Calculated properties

TiNBr (R-3m) (-1% uniaxial strain along [11-20]) was studied in HSE06+D3(BJ), where its calculated minimum direct energy gap equals 2.229 eV, its strain energy E_s equals 0.757 meV per atom and its σ (uniaxial, tension positive) equals -1.600 GPa.